| Formula | Space group | System | Theory | Remark | Formation energy [eV/atom] |
|---|---|---|---|---|---|
| Ba3Sr3ZrO8 | C2/m | - | LDA | doubtful: it includes the strain energy of another functional's geometry | -3.11 |
| LaTaN2O | Fmmm | - | r2SCAN | - | -2.25 |
| Sc-Pd-Sn compound Sc2Pd2Sn | P4/mbm | - | LAK | doubtful: it includes the strain energy of another functional's geometry | -0.76 |
| Sc5BiSe4 | Immm | - | r2SCAN | - | -1.59 |
| Ni-Fe-Co-Pd compound Ni2Fe2CoPd2 | Pm | - | PBEsol | - | 0.07 |
| Bi4Sb2Se4Te5 | Cm | - | rVV10 | - | -0.24 |
| Hf2TiSiGe | Cm | - | TM | doubtful: it includes the strain energy of another functional's geometry | -0.74 |
| Ga3Al4N3As4 | Imm2 | - | r2SCAN-L | doubtful: it includes the strain energy of another functional's geometry | -0.44 |
| Mg-Pd-In compound Mg2Pd4In3 | P-3m1 | - | PBEsol | - | -0.56 |
| SrPbTa2O7 (strontium lead tantalum oxide) | C2 | - | HSE06 | - | -2.70 |
| Sr-Mg-Ag-In compound SrMgAg2In2 | P-3m1 | - | PBEsol | - | -0.30 |
| SiSn | Fmmm | - | r2SCAN | - | 0.25 |
| MgZn2Hg2S3Se2 | C2 | - | PBEsol | - | -0.61 |
| RuZnO4 (ruthenium zinc oxide) | P2/c | - | PBEsol | - | -1.05 |
| Mn-Fe-Co compound MnFeCo5 | P2/m | - | HSE06 | doubtful: it includes the strain energy of another functional's geometry | 0.14 |
| K2Pb2Ge2O7 | P-3 | - | r2SCAN | - | -1.76 |
| CsK2Li3Se3O12 | Imm2 | - | SevenNet-0 (machine-learned potential) | - | -1.42 |
| NpSeO5 | P21/m | nanosheet, 1 layer thick | MACE-MPA-0+D3(BJ) (machine-learned potential) | - | -1.93 |
| Ti3Fe3As2P | P-6 | - | optB88-vdW | doubtful: it includes the strain energy of another functional's geometry | -0.73 |
| BiSbSSe2 | Cm | - | SCAN | doubtful: it includes the strain energy of another functional's geometry | -0.26 |
| V8N | P42/mnm | - | r2SCAN | - | -0.39 |
| In2Sb2Se3Te3 | C2/m | nanosheet, 1 layer thick | PET-OMat-S (machine-learned potential) | doubtful: it includes the strain energy of another functional's geometry | -0.26 |
| AcOH | R-3m | - | BEEF-vdW | doubtful: it includes the strain energy of another functional's geometry | -2.20 |
| Pd6BC | P312 | - | LDA | doubtful: it includes the strain energy of another functional's geometry | -0.02 |
| InGaSb2 | Pmc21 | - | HSE06 | doubtful: it includes the strain energy of another functional's geometry | -0.22 |
| LiRaAgAs2 (lithium radium silver arsenide) | I-4m2 | - | r2SCAN | - | -0.76 |
| Ba-Pt compound BaPt | P63/mmc | - | rSCAN | - | -0.82 |
| Nb4Mn4Ni4AlGa3 | P-43m | - | r2SCAN | - | -0.14 |
| V8Ga4BC3 | R3m | - | MS-B86bl | doubtful: it includes the strain energy of another functional's geometry | -0.51 |
| Mn2AuC (manganese gold carbide) | R-3m | - | r2SCAN | - | -0.14 |
| In3Al3S2Te4 | Cm | - | PET-MAD-S 1.6 (machine-learned potential) | doubtful: it includes the strain energy of another functional's geometry | -0.57 |
| Ca3Hg2P4 (calcium mercury phosphide) | C2/m | - | r2SCAN | - | -0.80 |